Simulation summary

| compound | symmetry | functional | band gap temperature coefficient near 300 K at fixed lattice (r2SCAN phonons) [meV/K] |
|---|---|---|---|
| BeTe | F-43m | r2SCAN meta-GGA | -0.299 |